First-principles data

| Crystal | Symmetry | Functional | Remark | Result |
|---|---|---|---|---|
| rhombohedral PtAgB | R-3m | DFT-r2SCAN | - | electric field gradient V_zz at Ag -1.92 ×10²¹ V/m²; asymmetry parameter of the electric field gradient at Ag 0.00; electric field gradient V_zz at B -0.63 ×10²¹ V/m²; asymmetry parameter of the electric field gradient at B 0.00; size of the B NMR quadrupolar coupling C_Q 0.614 MHz; highest nuclear quadrupole resonance frequency of boron 0.307 MHz |
| orthorhombic ordered Ba₁.₅Ca₀.₅Sn | Ibam | DFT-r2SCAN | - | Pugh's ratio B/G 1.65; longitudinal sound velocity 2.84 km s⁻¹; transverse speed of sound 1.64 km s⁻¹; Debye sound velocity v_D 1.82 km s⁻¹; T_Debye 155 K; κ_L,min 0.28 W/mK |
| Y11Co4Zn9 | Cmmm | DFT-r2SCAN | - | number of electrons in occupied 4d states per Y atom 2.5; Y 4d-band center vs. E_F (occupied states) -1.73 eV; number of electrons in occupied 3d states per Co atom 7.9; Co 3d-band center vs. E_F (occupied states) -1.95 eV; number of electrons in occupied 3d states per Zn atom 9.9; Zn 3d-band center vs. E_F (occupied states) -7.12 eV |
| monoclinic U₂Cm₃O₁₀ | Cm | DFT-HSE06 | - | calculated E_gap 2.2 eV |
| monoclinic SrAsS₃ | P2₁/c | r2SCAN+rVV10 | - | second-order elastic constant C46 -1.3 GPa |
| tetragonal VWFe₂ | P4/mmm | DFT-r2SCAN | - | unsigned on-site spin magnetic moment (V, w/ SOC) 1.17 μB; unsigned on-site spin magnetic moment (Fe, w/ SOC) 2.44 μB; total spin mag. moment incl. SO coupling 3.16 μB per formula unit |
| Mn2O3F | Imma | DFT-HSE06 | - | largest absolute integrated magnetization in any Mn atomic sphere 3.35 μB |
| (H3O)2UF6 | C2/m | r2SCAN+rVV10 | - | closest O–H contact distance 1.01 Å; closest H–F contact distance 1.45 Å; closest U–F contact distance 2.17 Å |
| LaIr2Zn4 | P42/mnm | DFT-r2SCAN | metallic, and in good metals electrons carry most of the heat | Pugh's ratio B/G 4.69; longitudinal sound velocity 3.78 km s⁻¹; transverse speed of sound 1.54 km s⁻¹; Debye sound velocity v_D 1.74 km s⁻¹; T_Debye 201 K; κ_L,min 0.57 W/mK |
| orthorhombic YHfRh | Imma | DFT-r2SCAN | - | product of resistivity and electron mean free path along the least favourable axis 17.2 ×10⁻¹⁶ Ω m² |
| CrSiSe3 | R-3 | r2SCAN+rVV10 | - | energy offset ΔE to the next same-spin valence band 0.00 eV |
| orthorhombic ZrFe | Cmcm | DFT-r2SCAN | - | average atomic basin volume of zirconium from Bader analysis 16.0 Å³; average atomic basin volume of iron from Bader analysis 19.1 Å³ |
| Hf4ZnGeC2 | P-6m2 | DFT-r2SCAN | - | E_form -0.8 eV per atom |
| tetragonal ErRu₂Ge₂ | I4/mmm | DFT-r2SCAN | - | electric field gradient V_zz at Ru 4.49 ×10²¹ V/m²; asymmetry parameter of the electric field gradient at Ru 0.00; size of the Ru NMR quadrupolar coupling C_Q 50.0 MHz; highest nuclear quadrupole resonance frequency of ruthenium 15.0 MHz; electric field gradient V_zz at Ge 6.34 ×10²¹ V/m²; asymmetry parameter of the electric field gradient at Ge 0.00 |
| tetragonal Ti₂Pd₉Au | P4/mmm | DFT-r2SCAN | - | absorption cross section per particle volume (C_abs/V) for a small sphere immersed in water, 400 to 700 nm 9.3 μm²/μm³; absorption cross section per particle volume (C_abs/V) for a small sphere immersed in water, 700 to 1350 nm 2.7 μm²/μm³ |
| tetragonal ScNi₅Al₄ | P4/mmm | DFT-r2SCAN | - | reflectance at 450 nm 42 %; reflectance at 550 nm 39 %; reflectance at 633 nm 42 %; reflectance at 650 nm 44 % |
| tetragonal CuCoMnO₄ | P4₁22 | r2SCAN+U | - | closest Mn–O contact distance 1.91 Å; closest Co–O contact distance 1.92 Å; closest Cu–O contact distance 1.97 Å |
| rhombohedral Ca₃LaAl₈ | R3m | DFT-r2SCAN | - | absorption cross section per particle volume (C_abs/V) for a small sphere immersed in water, 400 to 700 nm 15 μm²/μm³; absorption cross section per particle volume (C_abs/V) for a small sphere immersed in water, 700 to 1350 nm 5.2 μm²/μm³ |
| monoclinic SnSbSe₄ | C2/m | r2SCAN+rVV10 | - | number of electrons in occupied 4p states per Se atom 4.4; Se 4p-band center vs. E_F (occupied states) -2.77 eV |
| hexagonal BaNi₃Sn₂ | P6₃/mmc | DFT-r2SCAN | - | E_form -0.3 eV per atom |
| orthorhombic LaPdSn₄ | Cmcm | DFT-r2SCAN | - | average volume per atom 26 Å³ per atom |
| 1T-HfS2 | P-3m1 | r2SCAN+rVV10 | - | average atomic basin volume of hafnium from Bader analysis 12.0 Å³; average atomic basin volume of sulfur from Bader analysis 27.6 Å³ |
| orthorhombic C₄H₁₁NO₂S | Pmn2₁ | r2SCAN+rVV10 | - | electric field gradient V_zz at O 12.2 ×10²¹ V/m²; asymmetry parameter of the electric field gradient at O 0.14; size of the O NMR quadrupolar coupling C_Q 7.56 MHz; highest nuclear quadrupole resonance frequency of oxygen 2.26 MHz; electric field gradient V_zz at N -8.81 ×10²¹ V/m²; asymmetry parameter of the electric field gradient at N 0.42 |
| orthorhombic Y₅RhPd₂ | Pbam | DFT-r2SCAN | - | reflectance at 450 nm 36 %; reflectance at 550 nm 51 %; reflectance at 633 nm 58 %; reflectance at 650 nm 58 % |
| orthorhombic Ba₄BiSbO | Cmcm | r2SCAN+rVV10 | - | pressure derivative of the band gap -44.2 meV/GPa; calculated volumetric deformation potential of the energy gap 1.61 eV; calculated direct band gap deformation potential ∂E_g,dir/∂ln V 1.61 eV; bulk modulus of elasticity 36.5 GPa |
| Ti6C5O | C2/m | DFT-r2SCAN | - | unscreened intraband plasma energy 4.70 eV; lowest bare plasma energy over all polarisations 4.60 eV; lowest bulk plasmon energy 11.83 eV; solar absorptance of an opaque sample 52 %; T_vis of a 10 nm film 34 %; energy width ΔE of the hyperbolic window 0.00 eV |
| monoclinic Sr₄VMoO₈ | C2/m | DFT-HSE06 | - | calculated min. direct gap 1.80 eV |
| monoclinic CaY₂ZrN₄ | P2/m | DFT-r2SCAN | - | absorption cross section per particle volume (C_abs/V) for a small sphere immersed in water, 400 to 700 nm 10 μm²/μm³; absorption cross section per particle volume (C_abs/V) for a small sphere immersed in water, 700 to 1350 nm 3.4 μm²/μm³ |
| Sc4TaIr5 | P4/mmm | DFT-r2SCAN | - | Drude plasma energy ħΩ_p 4.48 eV; root mean square (RMS) electron velocity on the Fermi surface 5.10 ×10⁵ m/s; interconnect figure of merit ρλ 13.2 ×10⁻¹⁶ Ω m²; ħω_p,min 2.06 eV; Drude plasma energy (maximum over directions) 5.29 eV; best-axis ρλ 9.58 ×10⁻¹⁶ Ω m² |
| Pu(NO2)3 | R3m | r2SCAN+U | - | ΔE_hull 227 meV/atom; calculated density 5.03 g cm⁻³ |
| tetragonal Hf₄NbN₄ | I4/m | DFT-r2SCAN | - | closest Hf–N contact distance 2.21 Å; closest Nb–N contact distance 2.26 Å |
| tetragonal La₂MgSn | P4/mmm | DFT-r2SCAN | - | closest La–Mg contact distance 3.44 Å; closest La–Sn contact distance 3.44 Å |